crystal; space group; method; volume [Å^3/atom]
Ti2Ta2C3; C2/m; DFT (r2SCAN); 12